| Compound | Case | Functional | Remark | Result |
|---|---|---|---|---|
| F in an interstitial site at the interface between NiSi(100) and the Si(111) substrate | 0.65 x 10^14 cm^-2 | r2SCAN | another sort of site lies lower; an idealized interface; this method failed its lab check | shift of the electron barrier (doped less clean) 0.04 eV |
| GaN(101̄0)–V₂Ga₅ interface | - | r2SCAN with HSE06 band edges | this method failed its lab check | electron barrier 1.03 eV; hole barrier 2.13 eV |
| Cr(110) coating on LaPO₄(001) | - | r2SCAN+rVV10 with HSE06 band edges | - | electron barrier 2.83 eV |
| a-Ti₀.₇Hf₀.₃O₂ on 4H-SiC | - | dielectric-dependent PBE0 | a learned potential made the glass | calculated insulator gap 4.916 eV |